Computed values

Compound	Symmetry	Case	Theory	Result
potassium graphite	Fddd, orthorhombic	crystal structure from r²SCAN, cell edges a, b, c in order of increasing length	DFT (r2SCAN)	ballistic-limit conductance per cross-sectional area, current crossing the (001) plane 0.0769 ×10¹⁵ S/m²; ballistic-limit conductance per cross-sectional area, current crossing the (100) plane 0.478 ×10¹⁵ S/m²; ballistic-limit conductance per cross-sectional area, current crossing the (010) plane 0.458 ×10¹⁵ S/m²; ballistic-limit conductance per cross-sectional area, current crossing the (110) plane 0.459 ×10¹⁵ S/m²; ballistic-limit conductance per cross-sectional area, current crossing the (101) plane 0.467 ×10¹⁵ S/m²; ballistic-limit conductance per cross-sectional area, current crossing the (011) plane 0.427 ×10¹⁵ S/m²
D022 NbPd3	I4/mmm, tetragonal	r²SCAN geometry	r2SCAN+SOC	ballistic-limit conductance per cross-sectional area, current crossing the (001) plane 0.451 ×10¹⁵ S/m²; ballistic-limit conductance per cross-sectional area, current crossing the (100) plane 0.587 ×10¹⁵ S/m²; ballistic-limit conductance per cross-sectional area, current crossing the (110) plane 0.629 ×10¹⁵ S/m²; ballistic-limit conductance per cross-sectional area, current crossing the (101) plane 0.560 ×10¹⁵ S/m²; ballistic-limit conductance per cross-sectional area, current crossing the (111) plane 0.610 ×10¹⁵ S/m²
Cs7O	P-6m2, hexagonal	r²SCAN geometry	DFT (PBEsol)	ballistic-limit conductance per cross-sectional area, current crossing the (0001) plane 0.113 ×10¹⁵ S/m²; ballistic-limit conductance per cross-sectional area, current crossing the (10-10) plane 0.109 ×10¹⁵ S/m²; ballistic-limit conductance per cross-sectional area, current crossing the (11-20) plane 0.113 ×10¹⁵ S/m²; ballistic-limit conductance per cross-sectional area, current crossing the (10-11) plane 0.121 ×10¹⁵ S/m²
Y2Ni3Si5	Ibam, orthorhombic	r²SCAN meta-GGA geometry, axes labelled b, a, c from longest to shortest	DFT (PBEsol)	ballistic-limit conductance per cross-sectional area, current crossing the (111) plane 0.325 ×10¹⁵ S/m²